Simulation summary

Formula, Symmetry, System, Method, Result
ordered MgTe0.25Se0.75, R3m, -, r2SCAN+rVV10, cell volume per atom 27.8 Å3/atom
SrPdIn2 intermetallic, Cmcm, "(001) surface, terminated by In over In", r²SCAN, electron work function 4.10 eV
titanium tantalum silicide Ti3Ta3Si4, Amm2, "(113) surface, terminated by Ti over 2 Si", r²SCAN, electron work function 4.38 eV
yttrium gold silicide YAu3Si2, C2/m, "(100) surface, terminated by Si over Au", r²SCAN, direction-averaged surface stress (tensile positive) -0.4 N/m